First-principles data

r²SCAN gives a Zn atom (bonded to 4 O at 1.97 to 2.04 Å) in low-density a-InGaZnO₄ (ρ = 4.75 g/cm³) (defect-free, quenched sample 4) (remark: such values missed their lab check; a learned potential made the glass) a quadrupole coupling C_Q of ⁶⁷Zn of 11.7 MHz and a field-gradient asymmetry η of 0.61.